DFT results

r2SCAN+rVV10 run on Tl2HgCl4 (space group Pbam) finished: electric field gradient Vzz at Hg = -19.6 ×10²¹ V/m², EFG asymmetry (Hg) = 0.44, Hg quadrupolar coupling constant CQ (absolute value) = 183 MHz, max. NQR freq. (Hg) = 94.6 MHz
DFT-r2SCAN run on Ni-Ir-Pt compound Ni4Ir2Pt3 (space group #12) finished: electric field gradient Vzz at Ir = 2.16 ×10²¹ V/m², EFG asymmetry (Ir) = 0.69, Ir quadrupolar coupling constant CQ (absolute value) = 42.7 MHz, max. NQR freq. (Ir) = 23.0 MHz
DFT-r2SCAN run on La-Ru-Au compound La5Ru2Au (space group #140) finished: electric field gradient Vzz at Au = -10.6 ×10²¹ V/m², EFG asymmetry (Au) = 0.00
DFT-r2SCAN run on Fe2IrSi (space group P4mm) finished: electric field gradient Vzz at Ir = -7.79 ×10²¹ V/m², EFG asymmetry (Ir) = 0.00, Ir quadrupolar coupling constant CQ (absolute value) = 154 MHz, max. NQR freq. (Ir) = 76.9 MHz
DFT-r2SCAN run on Y-Fe-Ir-Ga compound Y2FeIrGa4 (space group #38) finished: electric field gradient Vzz at Ir = 13.6 ×10²¹ V/m², EFG asymmetry (Ir) = 0.63, Ir quadrupolar coupling constant CQ (absolute value) = 269 MHz, max. NQR freq. (Ir) = 143 MHz
DFT-r2SCAN run on Cr-Co-Os compound CrCo2Os (space group #63) finished: electric field gradient Vzz at Os = 6.77 ×10²¹ V/m², EFG asymmetry (Os) = 0.28, Os quadrupolar coupling constant CQ (absolute value) = 141 MHz, max. NQR freq. (Os) = 71.3 MHz
DFT-r2SCAN run on lanthanum platinum germanide LaPtGe2 (space group #71) finished: electric field gradient Vzz at Pt = 9.42 ×10²¹ V/m², EFG asymmetry (Pt) = 0.83
DFT-r2SCAN run on silver mercury neptunium oxide Ag2HgNpO6 (space group #2) finished: electric field gradient Vzz at Ag = 6.23 ×10²¹ V/m², electric field gradient Vzz at Hg = -67.7 ×10²¹ V/m², EFG asymmetry (Hg) = 0.12, Hg quadrupolar coupling constant CQ (absolute value) = 633 MHz, max. NQR freq. (Hg) = 317 MHz